At the GGA-PBEsol level, the (110) surface of rock-salt SrTe [Fm-3m] (9.4 Å film) shows an average nearest-neighbor distance of 3.203 Å, a slab thickness d between the centres of the outermost atoms of 7.165 Å and a shortest interatomic contact of 3.175 Å.
Measurements on Pd (Fm-3m) find a work function of 4.97 eV (after 1000 h outgassing at 900 K, photoelectric). According to r²SCAN, the (101̄0) surface plane of hcp Pd (9.4 Å thick film) has a work function Φ of 5.16 eV.